{"formula": "Ga6N3P2As", "sg": "Pmm2", "xc": "HSE", "remark": "doubtful", "theoretical E_gap [eV]": 0.41}
{"formula": "MoFeIr2", "sg": "Pmmm", "xc": "TM", "remark": "not the ground state", "heat of formation [eV/atom]": -0.19}